Simulation summary

monoclinic C$_2$H$_3$BF$_4$LiN in P2$_1$/c / r2SCAN+rVV10 / elastic stiffness constant C$_{44}$ 9.6 GPa / elastic stiffness constant C$_{55}$ 7.4 GPa / elastic stiffness constant C$_{66}$ 9.0 GPa / elastic stiffness constant C$_{15}$ -0.4 GPa / elastic stiffness constant C$_{25}$ -3.2 GPa / elastic stiffness constant C$_{35}$ -0.2 GPa
tetragonal Hf$_5$Cu$_3$ intermetallic in P4/mmm / DFT (r2SCAN) / formation enthalpy -0.13 eV atom⁻¹
monoclinic rubidium copper palladium selenide RbCuPdSe$_5$ in P2$_1$/m / DFT (r2SCAN) / modulus of rigidity 13.8 GPa / E-modulus 35.2 GPa / Poisson ratio (ν) 0.28 / theoretical density 5.21 g/cc / bulk modulus under hydrostatic loading 24.5 GPa / A^U 1.6
monoclinic calcium tungsten fluoride CaWF$_5$ in C2/c / r2SCAN+U / hull distance 49 meV atom⁻¹ / theoretical density 4.74 g/cc